First-principles data

According to DFT (PBEsol), a (010) film of InGaN2 (about 12 Å thick (on the ordered crystal's own axes)) has an ionization energy of 5.2 eV. At the DFT-LDA level, the (001) Ag2Sc surface (space group I4/mmm) (13.5 Å film) shows a WF of 4.8 eV. According to DFT (PBE), the (010) surface of WMo (space group Cmmm) (9.0 Å film) has a WF of 4.8 eV. At the DFT (PBE) level, the (010) Mg3O4Zn surface (space group C2/m) (6.0 Å film) shows an electron affinity χ of 3.4 eV. At the DFT (PBEsol) level, the (10-10) AgCl surface (space group P6_3mc) (10.9 Å film) shows an ionization energy of 6.4 eV. As measured, AgCl (Fm-3m) has an ionisation energy of 6 eV (photoemission threshold). At the r²SCAN+D3(BJ) level, tetragonal BaF4Sn shows an electron band mass of 0.64 m0. According to DFT (PBE), Cd_{Al} in AlAsIn2Sb2 (space group P3m1) (1 in 4) has a N(E) within ~0.4 eV of EF of 0.163 states/eV per atom. According to DFT (PBE), a neutral S vacancy (site 4 of 4) in NbMo3S8 (space group Pmm2) (24-atom cell, from the pure elements) (remark: doubtful: it includes the strain energy of another functional's geometry) has a defect formation enthalpy ΔHf of 2.8 eV. According to hybrid DFT (HSE06), a sheet of Ge2SiH has an ionization energy of 5.0 eV. According to DFT (r2SCAN), N_{O} (site 4 of 4) in MgO3Zn2 (space group Pmm2) (1 in 24) has a total magnetic moment per cell of 1 μB and a maximum atom-resolved spin moment of 0.585 μB. At the DFT (PBEsol) level, O3Pd4Se (space group I-42m) shows a formation energy of -0.3 eV/atom. At the DFT (PBEsol) level, NaLiCl2 (space group P4/mmm) shows an atomic volume of 20 A^3/atom. According to WC, the (111) AuCu3-type In3Sc surface (space group Pm-3m) (10.3 Å film) (remark: doubtful) has a N(E) within ~0.2 eV of EF of 0.538 states/eV per atom. At the DFT (PBEsol) level, the (11-20) C2GeSn3 surface (space group P3m1) (3.7 Å film) shows an E_surf of 0.8 J/m2. At the r²SCAN+D3(BJ) level, C_{N} (next to 1 Ge and 3 Si) in GeN4Si2 (space group Imma) (1 in 16) shows a total magnetic moment per cell of 1 μB and a maximum atom-resolved spin moment of 0.333 μB. According to DFT (PBE), the (001) surface of TaSi2 (space group Fddd) (8.7 Å film) has a WF of 4.3 eV. Experiment gives TaSi2 (P6222) a work function of 4.71 eV (298 K). According to DFT (PBEsol), AlCu3 (space group Pmmn) has an atomic volume of 12 A^3/atom. According to DFT (PBEsol), the (10-10) hexagonal NiTe surface (13.8 Å film) has a N(E) within ~0.2 eV of EF of 0.631 states/eV per atom. According to DFT (r2SCAN), neutral B_{i} in In5Mg (space group P-62m) (36-atom cell) has a N(E) within ~0.4 eV of EF of 0.440 states/eV per atom. At the DFT (PBE) level, Ta2Si (space group I4/mcm) shows a N(E) within ~0.2 eV of EF of 0.562 states/eV per atom. According to PBE0@PBE, the (100) PbFCl-type ClOY surface (7.8 Å film) has a calculated bandgap of 6.6 eV. According to DFT (r2SCAN), AgCo3 (space group I4/mmm) has a magnetization M of 1.4 Bohr magnetons per atom. At the PET-OMAD-S (machine-learned potential) level, the (11-20) Sc2Y surface (space group R-3m) (5.0 Å film) shows an E_surf of 1.1 J/m2. According to HSE06@PBE, B4AsPSb2 (space group P-42m) has a calculated bandgap of 1.3 eV. According to DFT (PBEsol), CoNi2Sn2S2 (space group C2/m) has an atomic volume of 16 A^3/atom. According to SevenNet-l3i5 (machine-learned potential), GeMgO6SnZn (space group R3) has a Debye temperature (elastic) of 476.8 K. According to rev-vdW-DF2, PdPtS4 (space group P2/m) has a N(E) within ~0.2 eV of EF of 0.222 states/eV per atom. At the DFT (r2SCAN) level, Al_{Hg} (site 1 of 3) in Cd3Hg3Se2Te4 (space group P1) (1 in 6) shows a ΔE_sub of -0.2 eV. At the DFT (PBE) level, a nanosheet of Fe3NiS4 (remark: doubtful) shows a N(E) within ~0.4 eV of EF of 0.628 states/eV per atom. At the HSE06@PBE level, the (11-20) MgPbSSe surface (space group R3m) (4.0 Å film) shows a calculated bandgap of 3.3 eV. At the DFT (PBEsol) level, Mo_{Fe} in Heusler AlFe2Mn (space group Fm-3m) (1 in 16) (remark: not the ground state) shows a N(E) within ~0.4 eV of EF of 0.921 states/eV per atom, a degree of spin polarisation around EF of 65.85 %, a total magnetic moment per cell of 14.79 μB and a maximum atom-resolved spin moment of 2.094 μB. At the DFT (PBE) level, the (11-20) CMoNTa surface (space group P3m1) (4.4 Å film) shows an average nearest-neighbour interatomic distance of 2.101 Å, a film thickness t from the outermost nuclear positions of 2.832 Å and a minimum atomic pair distance r_min of 2.075 Å.